First-principles data

crystal; space group; case; method; remark; result
4H-silicon carbide; -; H_i–H_i complex, 4H polytype, charge state 0, C_3v symmetry; RPBE at r²SCAN's lattice; -; H–H bond length at the defect 0.759 Å
Mo3Al; Pm-3n; Al lattice sites left vacant at random, 3.1 defects per 100 lattice sites, i.e. 12% of the Al sublattice; GGA-PBEsol; -; "minimum Al–Al nearest-neighbor distance 4.13 Å; shortest Al–Mo distance 2.71 Å; minimum Mo–Mo nearest-neighbor distance 2.36 Å"
BHCl(a) → BCl(a) + H(a) on the Ir(111) facet; -; -; harmonic transition-state theory on rev-vdW-DF2; "this method missed its lab check on barriers; the saddle is mainly another motion than the bond's breaking"; "log10 of the forward rate constant in s⁻¹ at 200 °C 11.8; log10 of the forward rate constant in s⁻¹ at 300 °C 12.0; log10 of the forward rate constant in s⁻¹ at 400 °C 12.2; log10(k_rev/s⁻¹) at 300 °C, per site at unit coverages 2.6"
gaseous CoCl(CO)3; -; name: tricarbonylchlorocobalt; ωB97M-V without VV10//ωB97X-D3(BJ); a ground state's spin is unsure; permanent dipole moment 4.41 D